Simulation summary

- α-cristobalite SiO2(101) with a single-silanol density of 4.9 nm⁻², reaction O-Ga(NMe2)2* + H2O → O-Ga(NMe2)(OH)* + HNMe2 (co-reactant's ligand exchange; following O-H* + Ga(NMe2)3 → O-Ga(NMe2)2* + HNMe2; the grafted Ga is bonded to one O and one OH of the surface), 1.63 nm² supercell: transition-state theory on HSE06-D3(BJ)//r2SCAN+rVV10 (remark: r2SCAN+rVV10 missed its lab check on barriers; a barrierless path may exist; the products lie above the transition state) log10(k_f/s⁻¹) at 100 °C starting from the adsorbed pre-reaction complex 10.2, log10(k_f/s⁻¹) at 200 °C starting from the adsorbed pre-reaction complex 10.7, log10(k_f/s⁻¹) at 300 °C starting from the adsorbed pre-reaction complex 11.1, log10(k_f/s⁻¹) at 400 °C starting from the adsorbed pre-reaction complex 11.3
- beta-SiC, beryllium-on-silicon substitution, 3C polytype, charge 0, spin 1, about C2v symmetry, nucleus: Si with 4 C at 1.86 to 1.89 Å, 3.66 Å from the atom with the most spin, mean of 2 alike: HSE06 hybrid DFT (remark: the isotropic part lacks core polarization) A_iso(²⁹Si) 3.44 MHz, ²⁹Si anisotropic HFCC A_aniso (A∥ = A_iso + 2A_aniso) -0.28 MHz
- WN (space group Pm-3m), C trapped at a vacancy of N: PBEsol on rescaled r2SCAN geometries (remark: not checked against measurements) base-10 logarithm of the number of vacancies per host atom needed to bind half of the carbon atoms at 100 °C -14.7, base-10 logarithm of the number of vacancies per host atom needed to bind half of the carbon atoms at 400 °C -8.5, base-10 logarithm of the number of vacancies per host atom needed to bind half of the carbon atoms at 800 °C -5.6
- Re (space group P63/mmc), substitutional iron: r2SCAN meta-GGA (remark: not checked against measurements) Fe defect formation energy (reference: elemental bulk Fe) 0.60 eV
- O_i near the SiO2/4H-SiC(11-20) interface, 0.8 Å from interface 1 in a-SiO2, bonded to 2 Si for q = 0 and to 2 Si for q = -2: HSE06 hybrid DFT (remark: one site in one model; a metastable level; its rebonding leaves an atom further out short of a bond; the defect moves or rebonds away from this site; its depth differs with its charge; this method missed its lab check; includes rebonding) ΔQ between the relaxed geometries of charge states 0 and -1 20.9 amu^½ Å
- a free-standing (111) film of 6 cation layers cut from polar orthorhombic (Pca21) ZrO2, polar axis c, with 1 × (OH⁻ added on the positive face and H⁺ added on the negative face), doped with 2 N for O and 1 O vacancy per 46 Å² cell, dopants in the outermost cation layer at the polarization's negative face: r2SCAN+rVV10 (remark: not checked against measurements; includes a lasting rearrangement of the host; sensitive to the arrangement of H) vacuum-level step change ΔΔE_vac (doped minus undoped, positive minus negative side of the polarisation) -0.23 eV
- surface-fluorinated monoclinic HfO2(-111) (F coverage: 18.3 atoms/nm²), reaction Hf(HCOO)3* + F* → Hf vacancy + HfF(HCOO)3(g) at a top Hf atom (originally bonded to 6 F; already out on the surface, 6.3 Å from its lattice site), 1.31 nm² supercell with the surface rebuilt: r2SCAN+rVV10 (remark: not checked against measurements; includes a rearrangement of the surface; the surface has many rebuilt forms, and lower ones may exist; the surface is metastable, as it has a lower form) desorption energy of the etching product 3.83 eV
- amorphous In-Ga-Zn-O (In:Ga:Zn = 4:2:3), In atom (neighbours O at 2.00, 2.05, 2.07 and 2.08 Å; nearest metal Ga at 3.17 Å; 2.9 Å from the defect) at an O vacancy holding one H (charge 0; as H on metal; the missing O was bonded to 2 In and 1 Zn; nearest metals Zn at 1.9 Å, In at 1.9 Å, In at 2.9 Å, In at 2.9 Å and Ga at 3.2 Å): r2SCAN meta-GGA (remark: not checked against measurements; a learned potential made the glass; this method's Ga and In couplings were 30 to 70% too small in two measured radicals; the isotropic part lacks core polarization; this form is never the stable one in HSE06) ¹¹⁵In hyperfine tensor average (A_xx + A_yy + A_zz)/3 -29.3 MHz, principal value of A(¹¹⁵In) with the smallest magnitude -28.6 MHz, ¹¹⁵In A-tensor principal value (middle by absolute value) -28.8 MHz, ¹¹⁵In A-tensor principal value (largest by absolute value) -30.7 MHz
- a-In-Sn-O (In:Sn = 9:1) containing an H_i defect, independent structural model 1 with 153 atoms: HISS (remark: a learned potential made the glass; not checked against measurements) E_CBM − ε(+1/-1) for the lowest-energy site at each q (hydride only at q = -1) -1.34 eV, energy separation E_C − E_T for the +1/-1 transition between the lowest-energy sites of the two charge states -0.96 eV
- Mo(110) with no preadsorbed species, band of the antisymmetric deformation of CH3 bonded to three Mo (the higher in wavenumber of 2 such; one mode per cell) at the reacting site after the step OMe* → O* + CH3* (earlier: OMe is adsorbed alone), cell area 1.1 nm²: rev-vdW-DF2 (remark: such values missed their lab check in r2SCAN+rVV10; the product may have lower forms) harm. freq. 1357 cm-1
- rhombohedral LaAlO3 (space group R-3c), cobalt interstitial: r2SCAN with HSE06 band edges (remark: a lower state may be missing) ZPL (e⁻ capture at q = +2) 3.30 eV, Franck–Condon shift for electron capture at charge +2 1.01 eV, ⟨ħω⟩ (e⁻ capture, initial q = +2) 67 meV, lower bound on the HR factor for electron capture at charge +2 15.0, classical ΔE_b for nonradiative electron capture at charge +2 1.29 eV, spectral width of the emission at room temperature (e⁻ capture, initial q = +2) 0.66 eV
- zircon (ZrSiO4), pair made of a phosphorus-on-silicon substitution and an yttrium-on-zirconium substitution, charge +1, spin 1/2, about Cs symmetry, nucleus: Y with 8 O at 2.20 to 2.50 Å, part of the defect, 2.5 Å from the atom with the most spin: HSE06 hybrid DFT N↑ − N↓ in the atom's Voronoi cell -0.005 electrons, local s-channel spin population (PAW-sphere projection) -0.001 electrons, p-orbital spin population in the atom's PAW sphere -0.002 electrons, d-orbital spin population in the atom's PAW sphere -0.006 electrons
- reaction cyclo[C(CHCH2)CHCHCHCH]* → cyclo[C(CHCH2)CCHCHCH]* + H* on Al-terminated NiAl(100): harmonic transition-state theory on r2SCAN+rVV10//rev-vdW-DF2 (remark: the same calculation in rev-vdW-DF2 missed its lab check on barriers) base-10 logarithm of the forward reaction rate constant in s⁻¹ at 200 °C -8.7, base-10 logarithm of the forward reaction rate constant in s⁻¹ at 300 °C -4.9, base-10 logarithm of the forward reaction rate constant in s⁻¹ at 400 °C -2.2, log10 of the backward rate constant in site⁻¹ s⁻¹ at 300 °C and unit coverages -2.6
- the reaction AlH(CH3)Cl* → AlH(CH3)* + Cl* on η2-CuAl(001): non-spin-polarized r2SCAN+rVV10//rev-vdW-DF2 (remark: the same calculation in rev-vdW-DF2 missed its lab check; these minima needn't be the lowest) E_TS − E_min, with min the local minimum just before the transition state 0.424 eV, E_TS − E(local minimum just after the TS) 0.355 eV
- tetragonal SrTiO3 (space group I4/mcm), ruthenium-on-titanium substitution, q = +2, S = 1, approximate C1 symmetry: r2SCAN on HSE06 geometries (remark: some of the distortion may be the host's own) net unpaired spin on all oxygen atoms combined 0.71 electrons, net unpaired spin on all ruthenium atoms combined 1.25 electrons, net unpaired spin on all strontium atoms combined 0.02 electrons, net unpaired spin on all titanium atoms combined 0.02 electrons
- amorphous Ga-Zn-O with Ga:Zn = 1:5, Ga atom (bonded to 4 O at 1.81 to 1.93 Å), defect-free, melt-quenched sample 3: HSE06 on r2SCAN geometries (remark: such values missed their lab check; a learned potential made the glass) C_Q (e²qQ/h) of ⁷¹Ga -20.5 MHz
- germanium (100)-(2×1) surface with one SH group and one hydrogen atom per dimer and the groups lined up on one side of the row, band of the umbrella of CH3 bonded to Si (3 modes per cell) at the reacting site after the step S-H* + SiMe3(NMe2) → S-SiMe3* + HNMe2, cell area 1.3 nm²: r2SCAN+rVV10 (remark: the product may have lower forms) position of the band's lowest-lying mode in the harmonic approximation 1262 cm-1, harmonic wavenumber of the highest mode in the band 1272 cm-1
- an antiparallel bilayer of CdI2-type ZnCl2 on PtS2 with its upper layer shifted 5/12 of the cell's long diagonal from AbC CbA stacking, sites lettered from the bottom, anions in capitals, strained to a common lattice, AbC AcB is at 1/3: r2SCAN+rVV10 (remark: not checked against measurements) relative energy ΔE (reference: AbC AcB stacking) 7.12 meV per unit cell, distance from the top atomic plane of the lower layer to the bottom atomic plane of the upper layer 3.163 angstrom, potential step (top vacuum minus bottom vacuum) 158.2 mV
- Ga dangling bond back-bonded to three As atoms near the HfO2/GaAs(110) interface, 1.0 Å into the GaAs from interface 2, the lower (110) face of GaAs against HfO2, total charge 0, reaction: Ga• + H2O → Ga-OH + H: LC-ωPBE (remark: one path at one site in one model; the dangling bond's spin starts on another atom; the released atom ends up bonded, not free; the reactants have a lower arrangement; not checked against measurements) E_IS − E(DB⁰) − E(H2O, gas) 0.11 eV
- polar orthorhombic (Pca21) ZrO2 with Y on 12.5% of the cation sites and W on 6.25% of the cation sites, stress-free, one quasi-random Zr26Y4W2O64 cell, uniform polarization reversal through the tetragonal structure: r2SCAN+rVV10 (remark: the tetragonal structure is distorted) average relative displacement of anions and cations on polarization reversal 0.538 angstrom, average effective charge carried by an anion during switching -1.96 e
- reaction Hf(CH3O)(MeCp)2(NH)* → Hf(MeCp)2(NH)* + CH3O* on Hf/N-terminated HfN(100): harmonic transition-state theory on rev-vdW-DF2 (remark: this method missed its lab check on barriers; an adsorbate's ring lies on the surface, and has nearly left its metal; the barrier may be too low, as DFT didn't follow the whole path) log10 of the backward rate constant in site⁻¹ s⁻¹ at 300 °C and unit coverages -2.9
- bare NiSi(010), in the setting Pnma, whose b is the shortest axis, Cl atom (bonded to Ta; Cl-Ta 2.35 Å) of intact adsorbed TaCl5, coverage 0.89 per nm²: PBEsol ΔSCF on r2SCAN+rVV10 geometries (remark: not checked against measurements; the thin slab distorts; the surface is metastable, as it has a lower form; at best metastable, as a reacted form is lower; a charge-transfer final state, so the main line may lie higher) ΔE_B(Cl 2p3/2) + Φ(adsorbate-free surface), relative to the average over 5 Cl bonded to Ta in gaseous TaCl5 -3.06 eV
- EtOH adsorbed on hydroxylated α-Al2O3(1-102), with 4.1 terminal OH and 4.1 bridging OH per nm², molecular adsorption, coverage 0.82 nm⁻²: r2SCAN+rVV10 adsorption-induced deformation energy of the surface 0.49 eV, energy cost of distorting the adsorbate from its free geometry to its adsorbed geometry 0.17 eV, interaction energy (E_int) of the distorted fragments, adsorbate and surface -2.56 eV, non-local van der Waals contribution to the adsorption energy -0.30 eV
- silicon (100)-(2×1) surface with one NH2 group and one hydrogen atom per dimer and the groups lined up on one side of the row, band of the scissor of CH2 bonded to C and N (mixed with the antisymmetric deformation of CH3 bonded to C; 2 modes per cell) at the reacting site after the step N-H* + Hf(NEtMe)4 → N-Hf(NEtMe)3* + HNEtMe, cell area 1.2 nm²: DFT (PBEsol) (remark: not checked against measurements; the product may have lower forms; rough, from few k-points) sum of the two in-plane components of the infrared intensity per cell 1.5 km/mol
- interstitial hydrogen in amorphous indium–gallium–tin–zinc oxide, In:Ga:Sn:Zn = 2:1:1:2, structure 1, 145 atoms per cell, E_F = E_C, μ = ½E(H2): r2SCAN meta-GGA (remark: a learned potential made the glass; the activation energy is too high, to judge by measurements on In-Ga-Zn oxides) E_f + E_m (lowest formation energy, long-range migration barrier), q = +1 0.17 eV
- tungsten diffusion along the (10-12)[1-210] symmetric tilt grain boundary in hexagonal close-packed ruthenium: RPBE (remark: the same calculation in r2SCAN missed its lab check) activation energy for migration of the W–vacancy pair on Ru sites along [1-210] 2.09 eV, activation energy for migration of the W–vacancy pair on Ru sites along [10-1-1] 2.39 eV
- oxidative attack of aqueous H2O2, accompanied by the F⁻ ion, on the Ge–Si bond of the SiGe model cluster GeH(SiH3)(OH)-SiH3, multi-step oxidation pathway, 3 extra explicit waters, 1 mol L⁻¹ pre-associated etchant: ωB97M-V/SMD//B3LYP-D4 (remark: this method missed its lab check) G_rel of the reactant complex (RC) at 25 °C, with the infinitely separated reactants set to zero 8.3 kJ mol⁻¹, relative Gibbs energy of TS1 (Si-O bond forming and H transfer, 25 °C, separated reactants taken as zero) 73.3 kJ mol⁻¹, ΔG(IM1) vs. separated reactants (bond intact, 25 °C) 58.8 kJ mol⁻¹, free energy of the second transition state (2 hydrogen transfers) with respect to the isolated reactants at 25 °C 80.4 kJ mol⁻¹, ΔG_rel of the 2nd intermediate vs. free reactants (uncleaved bond), 25 °C 59.1 kJ mol⁻¹, Gibbs energy of the third transition state relative to the separated reactants (Ge-O forms, Ge-Si breaks, O-O breaks and 2 H transfers, 25 °C) 90.1 kJ/mol
- a shorted capacitor of tetragonal (P4mm) PbZr0.5Ti0.5O3 (001) between O-ended RuO2(101) electrodes, 11 cation planes thick, ending in (Zr,Ti)O2, ordered alloy, rutile RuO2 strained to fit the film, abrupt single-domain model, at the interface that the polarization points away from: r2SCAN+rVV10 (remark: not checked against measurements; the electrode is strained by up to 5.5%; an electrode reconstructed; the film reconstructed here) areal number density of film Zr to electrode Ru contacts 9.4 per nm², length of the shortest contact between zirconium in the film and ruthenium in the electrode 3.15 angstrom, interatomic distance averaged over Zr(film)···Ru(electrode) contacts 3.44 angstrom
- ordered Mg0.25Zn0.75Se (space group P-43m), nitrogen-on-selenium substitution, ordered phase of the alloy: DD-RSH-CAM (remark: a lower state may be missing; a charge may not be stable; this method missed its lab check) trap level E_t − E_v (+/0) 0.32 eV, donor ionization energy (+/0) 3.05 eV
- bare (110)-oriented tantalum surface, surface Ta atom (bonded to H and 10 Ta; level with the adsorbate-free surface's top heavy atom; one of 2 alike) beside reacted C2H4 (split into C2H2 (on Ta) and 2 × H (on Ta)), surface coverage 0.81 nm⁻²: r2SCAN+rVV10 (remark: other products may be lower) d(Ta–H) 1.92 angstrom, minimum Ta–Ta bond length 2.76 angstrom, longest Ta–Ta bond length 3.28 angstrom
- F-terminated amorphous HfO2 (6.7 F nm⁻²), surface O atom (bonded to O and 3 Hf; 3.6 Å below the adsorbate-free surface's top heavy atom; one of 2 alike) beside reacted XeF2 (split into Xe (with no bond to the surface) and 2 × F (on Hf)), surface coverage 0.84 nm⁻²: r2SCAN on r2SCAN+rVV10 geometries (remark: one small patch, and a learned potential made the glass; the surface is metastable, as it has a lower form; other products may be lower; less sure, as electrons probably drifted into a level that the hole pulls down) final-state partial charge on O from Bader analysis, including the charge of the core hole -0.40 e
- the gas-phase ligand exchange SiH2(CH3)2 + AlH3 → SiH3CH3 + AlH2(CH3): ωB97M-V//ωB97X-D3(BJ) (remark: not checked against measurements) heat of reaction ΔH at 298 K -1.1 kJ mol⁻¹, reaction Gibbs energy Δ_rG at 100 °C and 1 bar -8.9 kJ mol⁻¹, reaction Gibbs energy Δ_rG at 200 °C and 1 bar -10.6 kJ mol⁻¹, reaction Gibbs energy Δ_rG at 300 °C and 1 bar -12.3 kJ mol⁻¹, reaction Gibbs energy Δ_rG at 400 °C and 1 bar -13.9 kJ mol⁻¹